Calculated properties

TaTe2 (space group R-3m), sheet, 3 layers / PBE / work function Φ: 4.36 eV
(11-20) Ti3NbCN3 surface (space group R3m), 4.5 Å film / r2SCAN / work function Φ: 3.41 eV
MoTe2, As incorporated on the Te sublattice in a sheet, 4.17% As / WC (remark: doubtful) / work function Φ: 5.01 eV
(010) ordered Zr0.5Ti0.5Si surface (space group P2_1/m), 3.7 Å film / PBEsol / work function Φ: 4.06 eV
Cu2SnBi (space group P-6m2), (11-20) surface, 6.4 Å film / MS2 / work function Φ: 4.45 eV
WAl12 (space group Im-3), (001) surface, 7.5 Å film / PBEsol / work function Φ: 4.11 eV
(110) CrCoCu surface (space group Imm2), 10.1 Å film / PBEsol (remark: doubtful) / work function Φ: 5.17 eV
Ta2V2TeSe7, sheet / PBEsol (remark: doubtful) / work function Φ: 4.89 eV
(100) TlInBi2 surface (space group Pmma), 9.7 Å film / r2SCAN / work function Φ: 3.79 eV
(010) CoNiB surface (space group Ima2), 9.9 Å film / LDA / work function Φ: 4.21 eV
FeAl (space group Pm-3m), (110) surface, 6.2 Å film / LDA / work function Φ: 5.01 eV
(100) FeB-type TiSi surface (space group Pnma), 16.3 Å film / RPBE / work function Φ: 2.83 eV
Fe2Co, thin (001)-oriented layer, about 12 Å thick ({110} on the underlying cubic axes), with Mo for the outermost Fe / PBE / work function Φ: 5.39 eV
Zr2Au (space group I4/mmm), (100) surface, 9.9 Å film / rev-vdW-DF2 / work function Φ: 3.68 eV
Sc2O3, thin (0001)-oriented layer, about 7 Å thick, with Se for the outermost O / PBEsol / work function Φ: 4.82 eV
(111) Ru2P surface (space group Fm-3m), 6.3 Å film / r2SCAN+rVV10 / work function Φ: 4.75 eV
TiMo (space group Cmme), (010) surface, 9.1 Å film / LDA / work function Φ: 4.81 eV
(11-20) ScTaC2 surface (space group R-3m), 4.8 Å film / PBEsol / work function Φ: 3.94 eV
TaNb2N3 (space group Amm2), (010) surface, 8.9 Å film / PBE / work function Φ: 4.20 eV
(101) La2Cu2In surface (space group P4/mbm), 7.1 Å film / PBE / work function Φ: 2.87 eV
(10-10) β-Pt2Si surface, 16.9 Å film / PBEsol / work function Φ: 5.21 eV [lab value: Pt2Si (I4/mmm): work function = 5.6 eV (approximate mid-value of reported values)]
(11-20) ordered Hf0.5Ti0.5N surface (space group P-6m2), 6.1 Å film / PBEsol / work function Φ: 3.85 eV
Zr2Si (space group I4/mcm), (101) surface, 10.3 Å film / RPBE / work function Φ: 3.17 eV
(100) CsMnP surface (space group P4/nmm), 3.8 Å film / PBEsol / work function Φ: 2.92 eV
(10-10) NiAs-type VP surface, 5.3 Å film / PBEsol / work function Φ: 4.92 eV
TaNI (space group P3m1), nanosheet, 1 layer / PBE+D3(BJ) / work function Φ: 3.45 eV
Bi2Te3-type In2Te3 (space group R-3m), nanosheet, 1 layer / LDA / work function Φ: 5.53 eV
ordered CuSe0.5Te0.5 (space group Pmm2), nanosheet, 2 layers / PBE+D3(BJ) (remark: doubtful) / work function Φ: 5.13 eV
(101) L10 NiFe surface (space group P4/mmm), 10.3 Å film / r2SCAN+rVV10 / work function Φ: 5.02 eV
TaWS4 (space group C2/m), nanosheet, 2 layers / PBE+D3(BJ) / work function Φ: 5.88 eV
RuO2 (space group P42/mnm), (100) surface, 6.7 Å film / PBEsol / work function Φ: 5.62 eV [lab value: RuO2 (tetragonal, P42/mnm): work function = 5.2 eV]
(010) Y2Re2AlSb surface (space group Amm2), 4.2 Å film / PBEsol / work function Φ: 3.71 eV